DFT results

Calculations on the (112̄0) surface plane of Y₂CH₂ (space group P3̄m1, trigonal) (thickness t = 7.3 Å) with DFT (PBE) yield a calculated band gap of 0.15 eV.
Calculations on brucite MgH2O2 (space group P-3m1) with PBEsol+D3 yield an electron effective mass of 0.41 m0.